Within PET-OMAD-S (machine-learned potential), ZnGaSnAs3 (space group Imm2) is found to have a formation energy from the elements of -0.2 eV atom⁻¹.
Within vdW-DF2, Ga4NiLa2Ge2 (space group I4/mmm) is found to have a formation energy from the elements of -0.5 eV atom⁻¹.
Sn3Ta2S10 (space group P-3m1) was studied in HSE06+D3(BJ) (remark: doubtful: it includes the strain energy of another functional's geometry), where its formation energy from the elements equals -0.8 eV atom⁻¹.
NbMo2O8 (space group C2/m) was studied in PBEsol, where its formation energy from the elements equals -2.2 eV atom⁻¹.
IrFe6Hf (space group P4/mmm) was studied in WC (remark: doubtful: it includes the strain energy of another functional's geometry), where its formation energy from the elements equals 0.0 eV atom⁻¹.
HgNa2Br4 (space group Cmmm) was studied in r2SCAN, where its formation energy from the elements equals -1.4 eV atom⁻¹.
FePtSi (space group P63/mmc) was studied in rev-vdW-DF2, where its formation energy from the elements equals -0.3 eV atom⁻¹.
Cs2AuRhF6 (space group Fm-3m) was studied in PET-MAD-S 1.6 (machine-learned potential), where its formation energy from the elements equals -2.1 eV atom⁻¹.
AlAuOSe (space group P4/nmm) was studied in RPA@r2SCAN, where its formation energy from the elements equals -1.0 eV atom⁻¹.
Pb3H4Br2 (space group P-3m1) was studied in MS2 (remark: doubtful: it includes the strain energy of another functional's geometry), where its formation energy from the elements equals 0.0 eV atom⁻¹.
Within HSE06, Ag4SiGeS6 (space group P1) (remark: doubtful: it includes the strain energy of another functional's geometry) is found to have a formation energy from the elements of -0.4 eV atom⁻¹.
HgPb4Te5 (space group C2/m) was studied in HSE06, where its formation energy from the elements equals -0.4 eV atom⁻¹.